Ca3 Mg1 Te8 Y3 (R-3m) | r2SCAN+rVV10 | density of states at the Fermi energy: 0.23 per eV per atom
Eu1 In1 Pt4 (F-43m) | r²SCAN | density of states at the Fermi energy: 0.58 per eV per atom